Q: What does r²SCAN give for orthorhombic intermetallic Fe2PtPd3Ni2 [Pmmm, orthorhombic]?
A: The lattice parameter a is 3.719 Å, the unit cell dimension b is 3.761 Å, the lattice parameter c is 7.644 Å, the ρ_calc is 11.54 g/cm^3 and the average distance from each atom to its closest neighbor is 2.645 Å.

Task: estimate the r²SCAN result for tetragonal intermetallic CeLi2In [P4/mmm, tetragonal] (+4.5% shear, axes [001] and [100]).
Answer: theoretical E_gap 0.00 eV

Task: estimate the rVV10 result for trigonal vanadium tin telluride VSn4Te10 [P-3m1, trigonal].
Answer: volume 31.7 A^3/atom

Q: What does r²SCAN+rVV10 give for rhombohedral intermetallic NiHf [R-3m, rhombohedral]?
A: The average DOS within approximately ±0.2 eV of the Fermi level is 0.617 states/eV per atom and the ⟨vF⟩ is 4.930 10⁵ m/s.

Task: estimate the HSE result for CsScS2 [P63/mmc].
Answer: lattice parameter a 3.878 Å, lattice parameter c 15.84 Å, ρ_calc 3.895 g/cm^3 and average distance from each atom to its closest neighbor 2.825 Å

Task: estimate the HSE12s result for cubic intermetallic NpPt2 [Fd-3m, cubic].
Answer: theoretical E_gap 0.00 eV

Q: What does GGA-PBEsol give for rhombohedral beryllium zinc sulfide Be2Zn3S5 [R3m, rhombohedral] (under uniaxial strain of +1.2% in the [0001] direction)?
A: The elastic strain energy is 1.065 meV per atom and the applied uniaxial stress (σ > 0 for tension) is 1.767 GPa.

Task: estimate the CAM-B3LYP result for CoInAlSe4 [I-4].
Answer: magnetic moment 0.43 μB/atom